crystal; symmetry; system; functional; remark; result
CH₃N(CH₃)CHCH/CoSi₂(110) with mixed Co/Si termination; -; -; rev-vdW-DF2; this method missed its lab check; reaction energy to form it from the gases CH₄, NH₃ and H₂ 3.10 eV
SiH3SiH2SiH2 adsorbed on Ni/Si-terminated NiSi(111) precovered with 7.8 Ni per nm²; -; 1.16 nm² cell; rev-vdW-DF2; "this method missed its lab check on clean surfaces; an adsorbate has partly split; an adsorbed state may be short-lived"; "formation energy w.r.t. SiH₄(g) + H₂(g) -3.92 eV; ΔE_ads relative to the clean surface (positive = weaker adsorption) -2.87 eV"
interstitial hydrogen near the interfaces of SiO₂ on the polar basal faces of 4H-SiC; -; 2.4 Å into the 4H-SiC from interface 2, the C face, (000-1), of 4H-SiC against SiO2, bonded to 1 C + 1 Si at charge +1, bonded to 1 C at charge -1, Fermi level at the VBM of 4H-SiC, against H2 molecules; DFT (r2SCAN); "one site in one model; involves a charge that breaks a bond of the interface's own; not checked against measurements"; "formation energy for a defect charge of 0 0.28 eV; formation energy for a defect charge of -1 1.99 eV"
O_i near the a-Al₂O₃/a-InGaZnO₄ interface; -; 3.0 Å into the amorphous InGaZnO4 from interface 2, bonded to 1 In + 1 O + 1 Zn at charge 0, bonded to 1 Al + 2 In + 1 Zn at charge -2, Fermi level at the VBM of amorphous InGaZnO4, against O2 molecules; DFT (r2SCAN); "one site in one model; not checked against measurements"; formation energy for a defect charge of 0 1.02 eV
a Si vacancy near the interface of Si3N4 on Si(111); -; 1.7 Å into the Si from interface 1, at a site bonded to 4 Si, Fermi level at the VBM of Si, against Si; HISS; "one site in one model; not checked against measurements"; "formation energy for a defect charge of -1 5.04 eV; formation energy for a defect charge of -2 6.56 eV"
H adatom on Ni-terminated δ-Ni₂Si(100) (b < a < c setting) with 11.5 Si nm⁻² preadsorbed; -; 1.05 nm² cell; RPBE//rev-vdW-DF2; "the same calculation in rev-vdW-DF2 missed its lab check on clean surfaces; the surface itself rearranges; the layer rearranges into a higher form than its reference, and a lower one may exist"; "formation energy referenced to gas-phase H₂ -0.37 eV; ΔE_ads relative to the clean surface (positive = weaker adsorption) -0.19 eV"
fluorine substituting for oxygen in amorphous indium zinc oxide with In:Zn = 1:2; -; at an O site originally bonded to Zn at 1.92 Å, Zn at 1.99 Å, Zn at 2.08 Å, In at 2.10 Å, Fermi level at the conduction band minimum, against ½F2 and ½O2; DFT (r2SCAN); "a learned potential made the glass; not checked against measurements; one site in one model"; energy of formation for charge state +1 -1.48 eV
oxygen vacancy in amorphous In–Ga–Sn–O (In:Ga:Sn = 4:1:1); -; mean over sites, Fermi level at the conduction band minimum, against ½O2; DFT (r2SCAN); "a learned potential made the glass; not checked against measurements; some of its traps are shallow in r2SCAN, and may ionise in a larger cell"; energy of formation for charge state 0 3.58 eV
interstitial C near the interface of amorphous Al2O3 on amorphous InGaZn4O7; -; 2.0 Å into the amorphous Al2O3 from interface 2, bonded to 1 Al + 2 O at charge +2, bonded to 2 Al + 1 O at charge 0, Fermi level at the VBM of amorphous InGaZn4O7, against graphite; hybrid DFT (HSE06); "one site in one model; not checked against measurements"; formation energy for a defect charge of 0 5.47 eV
RuSi; Pm3̄m, no. 221; neutral vacant ruthenium site, rich limits set by the pure elements or spontaneous vacancies, ignoring other compounds; PBEsol on r²SCAN geometries; not checked against measurements; "Ru-rich formation energy 1.52 eV; Si-rich formation energy 0.60 eV"
near-interface Si vacancy in HfSiO₄/Si(001); -; 8.6 Å into the Si from interface 1, the upper (001) face of Si against HfSiO4, at a site bonded to 4 Si, Fermi level at the VBM of Si, against Si; DFT (r2SCAN); "one site in one model; not checked against measurements"; "formation energy for a defect charge of +1 3.91 eV; formation energy for a defect charge of 0 3.96 eV; formation energy for a defect charge of -2 5.15 eV"
atomic H adsorbed on Ir(211) precovered with 1.6 (Cp) per nm²; -; 1.82 nm² cell; r²SCAN+rVV10//rev-vdW-DF2; the same calculation in rev-vdW-DF2 missed its lab check on clean surfaces; formation energy referenced to gas-phase H₂ -0.90 eV
Ga on Hf's site near the interface of amorphous HfO2 on amorphous In3GaZn2O8; -; 1.4 Å into the amorphous HfO2 from interface 1, at a site bonded to 6 O, Fermi level at the VBM of amorphous In3GaZn2O8, against α-Ga and hcp Hf; DFT (r2SCAN); "one site in one model; not checked against measurements"; formation energy for a defect charge of -1 6.90 eV
interstitial oxygen in amorphous indium gallium zinc oxide (In:Ga:Zn = 1:2:1); -; at a site where it rests at charge 0 as a peroxide ion, with O bonded to Ga at 1.87 Å, Zn at 2.22 Å, and O bonded to Zn at 1.96 Å, In at 2.15 Å, Fermi level at the conduction band minimum, against ½O2; DFT (r2SCAN); "a learned potential made the glass; not checked against measurements, and a related check on crystals missed; one site in one model; includes a lasting rearrangement of the glass"; energy of formation for charge state -2 -0.82 eV
Rh(CH2CHCHCH2)Cp adsorbed on Rh(111) precovered with 7.6 CO per nm²; -; 1.57 nm² cell; r²SCAN+rVV10//rev-vdW-DF2; "the same calculation in rev-vdW-DF2 missed its lab check on clean surfaces; the slab's lower magnetic state isn't used"; "formation energy (against Rh(CH2CHCHCH2)Cp(g)) -3.16 eV; ΔE_ads relative to the clean surface (positive = weaker adsorption) 0.13 eV"
O_i near the a-Al₂O₃/a-SiO₂ interface; -; 2.7 Å into the amorphous Al2O3 from interface 1, bonded to 1 Al + 1 Si at charge 0, bonded to 3 Al at charge -2, Fermi level at the VBM of amorphous Al2O3, against O2 molecules; hybrid DFT (HSE06); "one site in one model; includes a wider rearrangement of the stack; not converged with the cell's size; not checked against measurements"; formation energy for a defect charge of -2 3.86 eV
acac adsorbed on Al/Ru-terminated RuAl(110); -; acac: acetylacetonate; rev-vdW-DF2; this method missed its lab check; reaction energy to form it from the gases CH₄, H₂O and H₂ 3.37 eV
O_i near the a-ZrO₂/a-Al₂O₃ interface; -; 2.7 Å into the amorphous ZrO2 from interface 1, bonded to 1 Al + 1 O at charge +2, bonded to 3 Al at charge -2, Fermi level at the VBM of amorphous ZrO2, against O2 molecules; HISS; "one site in one model; includes a wider rearrangement of the stack; the defect moves or rebonds away from this site; its depth differs with its charge; not checked against measurements"; "formation energy for a defect charge of +2 -1.39 eV; formation energy for a defect charge of +1 -0.66 eV"
CH3CH2O adsorbed on Ru(0001) precovered with 4.9 C2H5 per nm²; -; 1.02 nm² cell; RPBE//rev-vdW-DF2; "the same calculation in rev-vdW-DF2 missed its lab check on clean surfaces; the layer has a lower arrangement that the search missed; the search may have missed a lower arrangement of the layer"; "reaction energy to form it from the gases CH₄, H₂O and H₂ 2.54 eV; ΔE_ads relative to the clean surface (positive = weaker adsorption) 0.70 eV"
Al(acac)Cl adsorbed on Al-terminated Ni2Al3(10-11); -; acac: acetylacetonate; RPBE//rev-vdW-DF2; the same calculation in rev-vdW-DF2 missed its lab check; formation energy referenced to solid Al and gas-phase CH₄, H₂O, HCl and H₂ 2.55 eV
interstitial F in amorphous In-Ga-Zn oxide (In:Ga:Zn = 2:1:2); -; at a site where it rests at charge -1 as a fluoride ion, with F bonded to Zn at 1.94 Å, Zn at 2.15 Å, In at 2.36 Å, Fermi level at the conduction band minimum, against ½F2; HISS; "a learned potential made the glass; not checked against measurements; one site in one model; includes a lasting rearrangement of the glass"; energy of formation for charge state -1 -4.04 eV
hydrogen interstitial (H_i) in the vicinity of the monolayer MoS₂/a-Al₂O₃ interface; -; 5.7 Å into the amorphous Al2O3 from interface 2, bonded to 1 O at charge +1, bonded to 2 Al at charge -1, Fermi level at the VBM of monolayer MoS2, against H2 molecules; HISS; "one site in one model; not checked against measurements"; "formation energy for a defect charge of 0 2.41 eV; formation energy for a defect charge of -1 2.86 eV"
adsorbed OH on Mo(110) with preadsorbed (CH₃)₃CN at 2.9 per nm²; -; 1.75 nm² cell; r²SCAN+rVV10//rev-vdW-DF2; the same calculation in rev-vdW-DF2 missed its lab check on clean surfaces; formation energy w.r.t. H₂O(g) + H₂(g) -1.47 eV
O_i near the a-HfO₂/a-Al₂O₃ interface; -; 4.9 Å into the amorphous Al2O3 from interface 1, bonded to 2 Al + 1 O at charge 0, bonded to 3 Al at charge -2, Fermi level at the VBM of amorphous HfO2, against O2 molecules; hybrid DFT (HSE06); "one site in one model; the defect moves or rebonds away from this site; not converged with the cell's size; its depth differs with its charge; not checked against measurements"; "formation energy for a defect charge of -1 3.42 eV; formation energy for a defect charge of -2 5.28 eV"